compound, space group, case, functional, net magnetization [μB per atom]
InFeGaF6, C2, spins up-down-up-down, PBEsol, 0.00